Computed values

Crystal	Space group	Case	Theory	Remark	Result
N3 Nb1 Ti1 Zr1	No. 15	(010)-oriented surface, 14.0 Å film	HSE12s	-	D(E) averaged from about 0.2 eV below to about 0.2 eV above E_F 0.328 states/eV per atom
Cs1 Cu1 F3	No. 127	-	DFT (LDA)	-	D(E) averaged from about 0.2 eV below to about 0.2 eV above E_F 0.231 states/eV per atom; maximum atom-resolved spin moment 0.001 μ_B
ordered In0.5Ga0.5S0.25Te0.75	No. 160	-	AM05	-	D(E) averaged from about 0.2 eV below to about 0.2 eV above E_F 0.348 states/eV per atom
Pd4As	P-421c	(001) surface, 5.7 Å film	DFT-r2SCAN	-	D(E) averaged from about 0.2 eV below to about 0.2 eV above E_F 0.542 states/eV per atom
Hf2 N3 Y2	No. 12	(010)-oriented surface, 5.0 Å film	DFT-r2SCAN	-	D(E) averaged from about 0.2 eV below to about 0.2 eV above E_F 0.623 states/eV per atom
Ga1 Hf1 Ti1 Zn1	No. 119	(100)-oriented surface, 8.2 Å film	r²SCAN+SOC	-	D(E) averaged from about 0.2 eV below to about 0.2 eV above E_F 1.000 states/eV per atom
Cu5 Pd4	No. 139	(110)-oriented surface, 17.0 Å film	BEEF-vdW	-	D(E) averaged from about 0.2 eV below to about 0.2 eV above E_F 0.508 states/eV per atom
Ag1 Ge2 Hf1	No. 129	(101)-oriented surface, 10.7 Å film	DFT-HSE06	-	D(E) averaged from about 0.2 eV below to about 0.2 eV above E_F 0.469 states/eV per atom
MAX-phase Ti2GaN	-	(10-10)-oriented surface, 12.9 Å film	DFT-r2SCAN	-	D(E) averaged from about 0.2 eV below to about 0.2 eV above E_F 0.656 states/eV per atom
Se4 V1 Zr1	No. 4	(001)-oriented surface, 13.1 Å film	DFT-r2SCAN	-	D(E) averaged from about 0.2 eV below to about 0.2 eV above E_F 0.238 states/eV per atom; spin polarisation of the electronic states near the Fermi level 69.47 %; maximum atom-resolved spin moment 1.449 μ_B
Co1 Mg2 Sc2	No. 139	(101)-oriented surface, 12.3 Å film	DFT (LDA)	-	D(E) averaged from about 0.2 eV below to about 0.2 eV above E_F 0.766 states/eV per atom; spin polarisation of the electronic states near the Fermi level 1.97 %; maximum atom-resolved spin moment 0.531 μ_B
NiCuAl3	R3m	(11-20) surface, 4.2 Å film	DFT (LDA)	doubtful	D(E) averaged from about 0.2 eV below to about 0.2 eV above E_F 0.749 states/eV per atom
Co1 Ru3 Sc4	No. 139	(100)-oriented surface, 4.4 Å film	r²SCAN+rVV10	-	D(E) averaged from about 0.2 eV below to about 0.2 eV above E_F 0.739 states/eV per atom; spin polarisation of the electronic states near the Fermi level -28.12 %; maximum atom-resolved spin moment 1.903 μ_B
Nb1 Rh1	No. 11	(010)-oriented surface, 11.4 Å film	DFT-r2SCAN	-	D(E) averaged from about 0.2 eV below to about 0.2 eV above E_F 0.930 states/eV per atom
Cu2 Pd1 Pt1	No. 225	-	DFT-HSE06	-	D(E) averaged from about 0.2 eV below to about 0.2 eV above E_F 0.477 states/eV per atom; mean Fermi speed 3.070 10⁵ m/s
ordered W0.5Mo0.5	No. 129	(100)-oriented surface, 6.7 Å film	DFT-r2SCAN	-	D(E) averaged from about 0.2 eV below to about 0.2 eV above E_F 0.800 states/eV per atom
Au1 In1 Pd1 Y1	No. 216	(110)-oriented surface, 7.2 Å film	DFT-HSE06	-	D(E) averaged from about 0.2 eV below to about 0.2 eV above E_F 0.370 states/eV per atom
Ag1 Pt1	No. 166	-	DFT-PBEsol	-	D(E) averaged from about 0.2 eV below to about 0.2 eV above E_F 0.692 states/eV per atom; mean Fermi speed 5.168 10⁵ m/s
Fe2Rh6B	Fm-3m	(111) surface, 8.9 Å film	DFT-r2SCAN	-	D(E) averaged from about 0.2 eV below to about 0.2 eV above E_F 0.758 states/eV per atom; spin polarisation of the electronic states near the Fermi level -1.00 %; maximum atom-resolved spin moment 3.590 μ_B
Al5 Ru6 W1	No. 65	(010)-oriented surface, 12.7 Å film	DFT-r2SCAN	-	D(E) averaged from about 0.2 eV below to about 0.2 eV above E_F 0.573 states/eV per atom
Co4Pt3Ni	Immm	(010) surface, 3.7 Å film	DFT-r2SCAN	-	D(E) averaged from about 0.2 eV below to about 0.2 eV above E_F 0.756 states/eV per atom; spin polarisation of the electronic states near the Fermi level -65.28 %; maximum atom-resolved spin moment 2.244 μ_B
F4 Nb1	No. 139	2D sheet, 3 layers	HSE06+D3(BJ)	-	D(E) averaged from about 0.2 eV below to about 0.2 eV above E_F 0.265 states/eV per atom
S2 Se4 Sn2 V1	No. 8	-	rVV10	-	D(E) averaged from about 0.2 eV below to about 0.2 eV above E_F 0.505 states/eV per atom; spin polarisation of the electronic states near the Fermi level 52.45 %; maximum atom-resolved spin moment 0.928 μ_B
Hf3 Ni2 Ta1	No. 42	(110)-oriented surface, 8.8 Å film	r²SCAN+rVV10	-	D(E) averaged from about 0.2 eV below to about 0.2 eV above E_F 0.996 states/eV per atom
CrCo3	Pm-3m	(111) surface, 6.0 Å film	DFT-r2SCAN	doubtful: the cells may be in different spin or electronic states, so their differences needn't come from the stated change	D(E) averaged from about 0.2 eV below to about 0.2 eV above E_F 1.191 states/eV per atom; spin polarisation of the electronic states near the Fermi level -16.22 %; maximum atom-resolved spin moment 2.756 μ_B
C12 Ca1	No. 191	2D sheet, 1 layer	SCAN+rVV10	-	D(E) averaged from about 0.2 eV below to about 0.2 eV above E_F 0.182 states/eV per atom
Ni5 Pt1	No. 164	(10-10)-oriented surface, 8.9 Å film	DFT-r2SCAN	-	D(E) averaged from about 0.2 eV below to about 0.2 eV above E_F 1.004 states/eV per atom; spin polarisation of the electronic states near the Fermi level -66.66 %; maximum atom-resolved spin moment 1.025 μ_B
Rh1 V4	No. 12	(010)-oriented surface, 8.3 Å film	DFT-PBEsol	-	D(E) averaged from about 0.2 eV below to about 0.2 eV above E_F 1.192 states/eV per atom
Ca1 Pt2 Y1	-	film, in (110) orientation,, about 10 Å thick (on the ordered crystal's own axes)	DFT-HSE06	-	D(E) averaged from about 0.2 eV below to about 0.2 eV above E_F 0.395 states/eV per atom
As6 La1 Y5	No. 12	(010)-oriented surface, 12.3 Å film	DFT-r2SCAN	-	D(E) averaged from about 0.2 eV below to about 0.2 eV above E_F 0.165 states/eV per atom
Fe5 Ga1	No. 12	(100)-oriented surface, 6.9 Å film	DFT-PBEsol	-	D(E) averaged from about 0.2 eV below to about 0.2 eV above E_F 0.933 states/eV per atom; spin polarisation of the electronic states near the Fermi level -35.09 %; maximum atom-resolved spin moment 2.615 μ_B
Bi1 Lu2 O2	No. 139	(101)-oriented surface, 10.9 Å film	DFT-HSE06	doubtful	D(E) averaged from about 0.2 eV below to about 0.2 eV above E_F 0.074 states/eV per atom